Computed values

HSE06, with the vacuum from r2SCAN+rVV10 predicts that U$_2$ScLiO$_4$Cl$_8$ (0 1 0) in C2/m, no. 12 has an electron affinity χ of the lowest-energy surface calculated with HSE06 of 5.31 eV.
HSE06, with the vacuum from r2SCAN+rVV10 predicts that AgLiF$_6$ (0001) in P$\bar{3}$1c, no. 163 has an electron affinity χ of the lowest-energy surface calculated with HSE06 of 8.29 eV.
HSE06, with the vacuum from r2SCAN+rVV10 predicts that BiSb$_3$O$_{20}$As$_4$ (1 0 0) in P1, no. 1 has an electron affinity χ of the lowest-energy surface calculated with HSE06 of 6.19 eV.
HSE06, with the vacuum from r2SCAN+rVV10 gives AlGaAs$_2$O$_8$ (0 1 0) in P$\bar{1}$, no. 2 an electron affinity χ of the lowest-energy surface calculated with HSE06 of 5.86 eV.